Calculated properties

Rh (elemental rhodium) (Fm-3m), Cr_Rh at the unstable stacking fault along the 1/6[11-2] slip path on (111); r2SCAN meta-GGA; Bader charge of Cr (on the site nearest the fault plane): 1.01 e; distance from Cr to its nearest atom (on the site nearest the fault plane): 2.622 Å; Bader charge of Cr (far from the fault): 1.02 e; distance from Cr to its nearest atom (far from the fault): 2.667 Å; relaxation volume (far from the fault): -0.8 Å³
Al3Sc (scandium trialuminide) (Pm-3m), Cr_Sc at the (111) SISF, displacement vector 1/3[-1-12]; r2SCAN meta-GGA; Bader charge of Cr (on the site nearest the fault plane): 0.16 e; distance from Cr to its nearest atom (on the site nearest the fault plane): 2.773 Å; Bader charge of Cr (far from the fault): 0.21 e; distance from Cr to its nearest atom (far from the fault): 2.831 Å; relaxation volume (far from the fault): -6.7 Å³
one Cr atom on free-standing monolayer 1H-WSe2 with two neighbouring Se vacancies in the upper face, where it lands from above; r²SCAN+rVV10; Bader charge of Cr: 0.66 e; Hirshfeld moment of Cr: 3.96 μB; net spin moment: 4 μB; shortest Cr-W distance: 2.63 Å
one Cr atom on free-standing monolayer 1T-ZrS2 with one S vacancy in the upper face, where it lands from below; r²SCAN+rVV10; Bader charge of Cr: 0.91 e; shortest Cr-S distance: 2.27 Å; shortest Cr-Zr distance: 3.08 Å
one Cr atom on free-standing graphene with a divacancy whose 4 rim atoms each carry one H, where it lands; r²SCAN+rVV10; Bader charge of Cr: 0.42 e; Hirshfeld moment of Cr: 5.20 μB; net spin moment: 6 μB; shortest Cr-C distance: 2.23 Å
single Cr atom on freestanding 1T-HfS2 monolayer with two S vacancies at nearest sites on opposite faces, at its final position after adsorption; r²SCAN+rVV10; Bader charge of Cr: 0.19 e; Hirshfeld moment of Cr: 4.18 μB; net spin moment: 4 μB; shortest Cr-S distance: 2.40 Å; shortest Cr-Hf distance: 2.82 Å
Ge (Fd-3m), interstitial Cr at the extrinsic stacking fault on (111), charge +1; r²SCAN (VASP); Bader charge of Cr (on the lowest site in or beside the fault): 0.8 e; shortest Cr-Ge distance (on the lowest site in or beside the fault): 2.685 Å; Bader charge of Cr (far from the fault): 0.7 e; shortest Cr-Ge distance (far from the fault): 2.578 Å
Al (aluminium) (Fm-3m), (111) cleavage through a layer of substitutional Cr on Al sites, Cr at the cleaved surface after relaxation, Cr areal density 3.63 nm⁻², i.e. 1 per 4 in-plane primitive cells, uncharged cell, interlayer spacing 2.30 Å at the cut; r2SCAN meta-GGA; Bader charge of Cr: 0.10 e; shortest Cr-Al distance: 2.735 Å; height of Cr above the outermost host atom: -0.12 Å; magnetic moment of Cr: 3.12 μB
one Cr atom on free-standing monolayer GaS with one S vacancy in the upper face, where it lands from below; r²SCAN+rVV10; Bader charge of Cr: 0.86 e; Hirshfeld moment of Cr: 4.52 μB; net spin moment: 4 μB; shortest Cr-S distance: 2.47 Å
one Cr atom on free-standing monolayer 1H-TaS2 with one Ta vacancy, where it lands; rev-vdW-DF2; Bader charge of Cr: 1.15 e; Hirshfeld moment of Cr: 1.74 μB; net spin moment: 0.64 μB; shortest Cr-S distance: 2.39 Å
RuAl (ruthenium monoaluminide) (Pm-3m), Cr substituting for Ru at the (112) antiphase boundary, fault vector 1/2[11-1], slid laterally off the ideal configuration; r2SCAN meta-GGA; Bader charge of Cr (on the site nearest the fault plane): 0.46 e; distance from Cr to its nearest atom (on the site nearest the fault plane): 2.444 Å; Bader charge of Cr (far from the fault): 0.24 e; distance from Cr to its nearest atom (far from the fault): 2.647 Å; relaxation volume (far from the fault): 2.2 Å³
Si (elemental silicon) (Fd-3m), chromium interstitial at a coherent twin boundary (CTB) lying on (111), in the q = +1 charge state; r2SCAN meta-GGA; Bader charge of Cr (on the lowest site in the fault): 0.76 e; distance from Cr to its nearest atom (on the lowest site in the fault): 2.471 Å; Bader charge of Cr (far from the fault): 0.76 e; distance from Cr to its nearest atom (far from the fault): 2.471 Å
clean NiAl(110) surface, Cr atom (in C5CrO5; bonded to 5 C and O) of reacted Cr(CO)6 (split into C5CrO5 (on Al and Ni) and CO (on Ni)), θ = 1.08 nm⁻²; r²SCAN on r²SCAN+rVV10 geometries (remark: other products may be lower); Bader charge of Cr (ground state): 1.23 e; Bader charge of Cr (with the core hole, counting its charge): 1.00 e; adsorbate's gain of Bader electrons with the core hole (which overstates the charge transfer): 0.86
Cu (copper) (Fm-3m), Cr_Cu at the (111) intrinsic stacking fault; r2SCAN meta-GGA; Bader charge of Cr (on the site nearest the fault plane): 0.75 e; distance from Cr to its nearest atom (on the site nearest the fault plane): 2.562 Å; Bader charge of Cr (far from the fault): 0.75 e; distance from Cr to its nearest atom (far from the fault): 2.56 Å; relaxation volume (far from the fault): 3.9 Å³
one Cr atom on free-standing monolayer h-BN with a six-atom hole (one ring), where it lands; r²SCAN+rVV10; Bader charge of Cr: 1.00 e; Hirshfeld moment of Cr: 4.51 μB; net spin moment: 4 μB; shortest Cr-N distance: 1.97 Å
one Cr atom on a free-standing 1H-WS2 sheet missing one complete WS_6 trigonal prism, at its final position after adsorption; r²SCAN+rVV10; Bader charge of Cr: 0.65 e; Hirshfeld moment of Cr: 3.88 μB; net spin moment: 0 μB; shortest Cr-W distance: 3.01 Å
Cr single atom + V_S(top) in free-standing 1H-MoS2 monolayer, adsorption minimum, atom coming from beneath the sheet; r²SCAN+rVV10; Bader charge of Cr: 0.95 e; Hirshfeld moment of Cr: 4.27 μB; net spin moment: 4 μB; shortest Cr-S distance: 2.37 Å; shortest Cr-Mo distance: 2.90 Å